HSE06 hybrid DFT gives GaCdAsS (R3m, no. 160) a net magnetization of 0.00 μB/atom. G₀W₀@r2SCAN, with spin-orbit coupling where it matters, averaged at 300 K, over all directions predicts that Ti2Sc2O7 (C2/m, no. 12) has a mean G₀W₀ electron effective mass of 4.107 m0. r2SCAN meta-GGA predicts that Zr3Sc2C4 (C2/m, no. 12) (remark: the magnetic order is undecided) has a net magnetization of 0.06 μB/atom. PBEsol, for the best-conducting or the mean polarisation predicts that PdNb3 (Cmmm, no. 65) (wavelength: 555, thickness: 200) has an E_pl of the lowest plasmon mode (best-conducting or average polarization) of 11.99 eV. DD-RSH-CAM with spin-orbit coupling predicts that MgZnO2 (P3m1) has a calculated DD-RSH-CAM minimum direct gap minus fundamental gap of 0.00 eV. r2SCAN meta-GGA gives Ti6CO2 (P-31m, no. 162) a r2SCAN Fermi-surface spread of the superconducting gap Δ_k, including any spin-orbit correction of 19 %, a London magnetic penetration depth of the defect-free crystal (r2SCAN plus any SOC correction) of 95 nm, an intrinsic coherence length ξ_0 (r²SCAN, SOC-corrected where applicable) of 10 nm, a λ × mean-squared phonon energy from r2SCAN (SOC correction included, if any) of 871 meV² and a logarithmic average phonon frequency ω_log of 23.3 meV. r2SCAN meta-GGA predicts that Ni2HfSi2 (I4/mmm, no. 139) has a net magnetization of 0.00 μB/atom. HSE06 hybrid DFT predicts that TaNaN2 (Cm, no. 8) has a net magnetization of 0.00 μB/atom.